crystal & space group & case & method & remark & computed E$_{gap}$ [eV] \\
\hline
VRu$_2$NbN$_4$ & P3m1, no. 156 & - & PBEsol & - & 0.0 \\
MgHg$_2$Zn$_3$Te$_6$ & Pmm2, no. 25 & at 3 GPa & HSE06 & - & 1.5 \\
PdTl$_2$Br$_4$Cl$_2$ & I4/mmm, no. 139 & - & TPSSh & - & 1.0 \\
YCuPb & P6$_3$/mmc, no. 194 & - & HSE06 & - & 0.0 \\
MgHgZn$_3$Te$_5$ & Imm2, no. 44 & - & HSE06 & - & 1.7 \\
CrInTe4 & P2/m & -3% uniaxial strain along [010] & HSE06 & doubtful: it relaxed to a cell whose proportions differ from the given one's by over 8% & 0.0 \\
MgPbSnS$_3$ & P3m1, no. 156 & - & LDA & - & 0.0 \\
NaGaCr$_2$O$_8$ & C2/m, no. 12 & +3.6% biaxial strain in the (100) plane, other dimensions held & r2SCAN0 & - & 4.5 \\
SrTiH$_4$ & R$\bar{3}$m, no. 166 & at 4 GPa & PBEsol & - & 0.0 \\
Au$_2$CdGeS$_4$ & Pmn2$_1$, no. 31 & - & GLLB-SC & - & 2.1 \\
Au$_2$CuPbTe$_4$ & I$\bar{4}$2m, no. 121 & - & r2SCAN & - & 0.0 \\
Co$_3$PdPt$_2$ & Amm2, no. 38 & spins ferromagnetic & HSE06 & - & 0.0 \\
LiSr$_2$AgO$_4$ & P4/mmm, no. 123 & - & HSE06 & - & 2.3 \\
C$_{15}$H$_{10}$O$_2$ & P$\bar{1}$, no. 2 & at 1.5 GPa & GW (G₀W₀@PBEsol) & - & 3.3 \\
KRbCd$_2$Ir$_2$Cl$_{12}$ & C2, no. 5 & +2% uniaxial strain along [100], other dimensions held & r2SCAN & - & 2.6 \\
V$_7$AlN$_2$ & Fm$\bar{3}$m, no. 225 & - & HSE06 & - & 0.0 \\
Gd2CoAl4Si2 & I4/mmm & +4.5% shear strain between [110] and [001] & PBEsol & - & 0.0 \\
AuRh$_7$ & Fm$\bar{3}$m, no. 225 & +2.4% uniaxial strain along [110], other dimensions held & HSE06 & - & 0.0 \\